First-principles data

gas-phase oxidative addition Ir(C2H4)Cp + CH3CH2I → Ir(C2H4)(C2H5)CpI by transition-state theory with Eckart tunneling on r2SCAN-D4//ωB97X-D3(BJ) (remark: the same calculation in ωB97M-V missed its lab check on rates; may be far slower at low pressure; backside and radical paths weren't searched) => log10 of the rate constant in cm³ molecule⁻¹ s⁻¹ (100 °C, high-pressure limit) -15.4, log10 of the rate constant in cm³ molecule⁻¹ s⁻¹ (200 °C, high-pressure limit) -15.4, log10 of the rate constant in cm³ molecule⁻¹ s⁻¹ (300 °C, high-pressure limit) -15.3, log10 of the rate constant in cm³ molecule⁻¹ s⁻¹ (400 °C, high-pressure limit) -15.3